r2SCAN meta-GGA predicts that SrCuFeB₂ in No. 119 has a min. optical phonon freq. at Γ (imag. as negative) of 115.1 1/cm.

r2SCAN meta-GGA gives ThCdNAs in No. 166 a formation energy per atom of -1.25 eV per atom.

DFT (PBEsol) gives CuCdAlS₃ in No. 8 an arithmetic mean of the Voigt and Reuss shear moduli of 27.20 GPa, a polycrystalline Young's modulus (Hill) of 73.12 GPa, a Poisson's ratio (Hill) of 0.344, a v_L (polycrystal) of 5.264 km s⁻¹ and a transverse wave speed c_T in a polycrystalline solid of 2.566 km s⁻¹.

rev-vdW-DF2 gives HfTiSe₂Te₂ in No. 156 a DOS near E_F (about ±0.2 eV) of 0.345 states/eV per atom.

DFT (PBEsol) predicts that MgTe in No. 216 (+6.75% [001]/[110] shear strain) has a strain energy of 7.806 meV atom⁻¹ and a shear stress of 1.114 GPa.

DFT (PBEsol) predicts that Be₃HgTe₄ in No. 215 ((110) plane strained biaxially by +3%, remaining dimensions unchanged) (remark: without LO-TO splitting) has an ω_max(Γ) of 449 1/cm.

DFT (PBEsol) gives NiCuIn in No. 74 a formation energy per atom of 0.04 eV per atom.

GFN1-xTB (tight binding) gives BeTe in No. 216 (ε_[001] = +0.5%, uniaxial) a strain energy of 0.173 meV atom⁻¹ and a uniaxial normal stress (compression negative) of 0.527 GPa.

DFT (PBEsol) gives CsCu₃SSe in No. 156 (remark: without LO-TO splitting) an ω_max(Γ) of 414 1/cm.

DFT (PBEsol) gives Ba₂ZrTiO₆ in No. 225 a min. optical phonon freq. at Γ (imag. as negative) of 111.9 1/cm, an average high-frequency dielectric constant of 5.670, a n_∞ (orientational average) of 2.381 and a birefringence (n_e − n_o) of 0.000.

optB88-vdW gives RbSr₂TaO₅ in No. 71 a formation energy per atom of -3.25 eV per atom.

r2SCAN meta-GGA predicts that CdGeIn₄O₈ in No. 160 has an electron effective mass of 0.90 m_e.

r2SCAN meta-GGA gives TaWTi in No. 38 a volume of 16.8 Å³/atom.

DFT (PBEsol) predicts that InSc₃Ag₂ in No. 123 has a volume of 20.1 Å³/atom.

r²SCAN+SOC predicts that AlB2-type VB2 in P6/mmm has a theoretical band gap of 0.00 eV. When it is measured, the band gap is 0 eV (a metal, no gap).

PET-OMat-S (machine-learned potential) gives CaCdSi in No. 194 a min. optical phonon freq. at Γ (imag. as negative) of -90.38 1/cm.

r²SCAN+D3(BJ)-ATM+SOC predicts that MgYAu₂Hg₂ in No. 164 (using the MgYAu₂Zn₂ cell parameters) has a DOS near E_F (about ±0.2 eV) of 0.376 states/eV per atom.

r2SCAN meta-GGA predicts that MgZrIrCu in F-43m (remark: without LO-TO splitting) has an ω_max(Γ) of 289 1/cm.

DFT-LDA gives ordered Sc₀.₅In₀.₅N in No. 160 (biaxial ε_∥ = -1%, (0001) plane) a strain energy of 2.581 meV atom⁻¹ and a direction-averaged in-plane stress σ_ip (positive for tension) of -2.860 GPa.

PET-OMat-S (machine-learned potential) predicts that Al₃As₂Sb in No. 186 (remark: without LO-TO splitting) has an ω_max(Γ) of 365 1/cm.

PET-OMat-S (machine-learned potential) predicts that ordered CGe₀.₅Si₃.₅ in No. 44 has a volume of 16.3 Å³/atom.

r2SCAN meta-GGA gives Mg₅Ag in No. 155 (using the Mg₅In cell parameters) a DOS near E_F (about ±0.2 eV) of 0.299 states/eV per atom, a direction-averaged Drude plasma frequency of 6.473 eV, an ab-plane unscreened plasma frequency of 6.271 eV, an intraband plasma energy for polarisation parallel to the c axis of 6.859 eV, a ρ × λ (directional average) of 13.41 10⁻¹⁶ Ω m² and an in-plane ρλ product of 14.16 10⁻¹⁶ Ω m².

DFT (PBEsol) predicts that CsY2TlSe4 in P-6m2 has an elastic constant C13 of 26.58 GPa, an elastic constant C33 of 78.26 GPa, an elastic constant C44 of 24.56 GPa, a Poisson's ratio (Hill) of 0.263, a v_L (polycrystal) of 3.518 km s⁻¹ and a transverse wave speed c_T in a polycrystalline solid of 1.996 km s⁻¹.

r²SCAN+D3(BJ) predicts that Sb2STeSe in P2/m has a D_calc of 5.709 g/cc, an average nearest-neighbor distance ⟨d_NN⟩ of 2.825 angstrom, a unit-cell parameter a of 7.027 angstrom, a lattice parameter b of 4.067 angstrom, a lattice parameter c of 10.04 angstrom and a conventional-cell β of 102.2 deg.